First-principles data

We ran DFT-PBEsol on Cl on the S site in Na4CaCS [P-6m2, hexagonal] (on 1 of 4 sublattice sites) and found that its ΔE_sub is -0.5 eV.

We ran SevenNet-l3i5 (machine-learned potential) on Cl on the O site (next to 2 Hf) in Ba2HfZrO6 [P4/mmm, tetragonal] (on 1 of 18 sublattice sites) and found that its ΔE_sub is 3.5 eV.

We ran PBE+D3(BJ) on P on the Se site (site 1 of 3) in W3MoSe3Te5 [Pm, monoclinic] (on 1 of 6 sublattice sites) and found that its ΔE_sub is 0.8 eV.

We ran PBE+D3 on Bi on the Se site in zinc selenide (ZnSe) [I-4m2, tetragonal] ((001)-oriented, in-plane biaxial strain of -1%, 1 of 16 sites doped) (remark: doubtful: it includes the strain energy of another functional's geometry) and found that its ΔE_sub is 3.0 eV.

We ran DFT-PBEsol on Pb on the Hg site in Mg2Hg [Pnma, orthorhombic] (on 1 of 8 sublattice sites) and found that its ΔE_sub is 0.7 eV.

When F on the O site in cuprite copper(I) oxide (on 1 of 8 sublattice sites) is calculated with WC, the ΔE_sub is 1.3 eV.

We ran DFT-PBEsol on Ta on the Pb site in PbSi3C4 [P3m1, trigonal] (on 1 of 4 sublattice sites) (remark: doubtful: it includes the strain energy of another functional's geometry) and found that its ΔE_sub is -3.5 eV.

When Zr substituting for Hf in C15 HfZn2 [Fd-3m] (1 in 8) is calculated with DFT-PBEsol, the ΔE_sub is -0.2 eV.

When Hf substituting for Y in YGe3 [C2/c] (1 in 8) is calculated with PET-MAD-S 1.6 (machine-learned potential), the ΔE_sub is 1.1 eV.

We ran DFT-PBE on Rb on the K site in tetragonal perovskite potassium niobate (on 1 of 8 sublattice sites) (remark: doubtful: it includes the strain energy of another functional's geometry) and found that its ΔE_sub is 0.4 eV.

When Si substituting for Sb (next to 3 B and 1 Ga) in GaBSb2 [R3m] (1 in 14) is calculated with DFT-PBEsol, the ΔE_sub is -0.1 eV.

We ran DFT-PBE on Hg substituting for Ga (site 3 of 5) in Ga5PAs4 [Cm] (1 in 15) (remark: doubtful: it includes the strain energy of another functional's geometry) and found that its ΔE_sub is 1.6 eV.

We ran DFT-PBEsol on Sb on the Ge site (6-fold site) in Ge2SiN4 [Imma, orthorhombic] (on 1 of 8 sublattice sites) and found that its ΔE_sub is 3.4 eV.

When Ga on the Ge site (4-fold site) in γ-germanium nitride [Fd-3m, cubic] (on 1 of 12 sublattice sites) is calculated with DFT-r2SCAN (remark: doubtful: it includes the strain energy of another functional's geometry), the ΔE_sub is 0.7 eV.

When Zn on the Tl site in Mo3TlTe3 [P63/m, hexagonal] (on 1 of 4 sublattice sites) is calculated with DFT-PBEsol, the ΔE_sub is 1.0 eV.

We ran PET-MAD-S 1.6 (machine-learned potential) on S on the As site (next to 2 Cd and 2 Sb) in Cd2SbTaAs4 [Pmm2, orthorhombic] (on 1 of 16 sublattice sites) and found that its ΔE_sub is -0.9 eV.

When Si substituting for Al (site 2 of 5) in WMoAl10 [P312] (1 in 30) is calculated with DFT-PBE (remark: doubtful: it includes the strain energy of another functional's geometry), the ΔE_sub is 0.5 eV.

When Zr on the Ti site in BST50 (BaSrTi2O6) [Amm2, orthorhombic] (on 1 of 6 sublattice sites) is calculated with PET-OMat-S (machine-learned potential), the ΔE_sub is -0.8 eV.

When In on the Ge site in GeSiC2 [P-4m2, tetragonal] (on 1 of 8 sublattice sites) is calculated with DFT-PBE, the ΔE_sub is 2.7 eV.

We ran PBE+D3(BJ) on Pb on the Ga site (site 2 of 4) in Ga4TeSe2S [P3m1, trigonal] (on 1 of 16 sublattice sites) and found that its ΔE_sub is 1.5 eV.

We ran DFT-r2SCAN on Cl on the P site (next to 4 Mo and 2 Ti) in TiMoP2 [Imm2, orthorhombic] (on 1 of 18 sublattice sites) and found that its ΔE_sub is 1.8 eV.

We ran PBE+D3(BJ) on P on the Ge site in Si4Ge3C [P-43m, cubic] (on 1 of 12 sublattice sites) (remark: doubtful: it includes the strain energy of another functional's geometry) and found that its ΔE_sub is -0.4 eV.

We ran DFT-PBE on Si substituting for N in NbN [I41md] (1 in 18) and found that its ΔE_sub is 4.8 eV.

We ran SevenNet-0 (machine-learned potential) on Ga substituting for Pt in PtPdSi2 [Pmc21] (1 in 8) and found that its ΔE_sub is 1.4 eV.